DFT results

As measured, Mg2SiO4 (forsterite, Pnma) has a band gap of 8.8 eV. According to HSEsol, orthorhombic magnesium orthosilicate in Fddd has a calculated largest gap near EF of 5.876 eV and a calculated ε(lowest unoccupied) − ε(highest occupied) of 5.876 eV.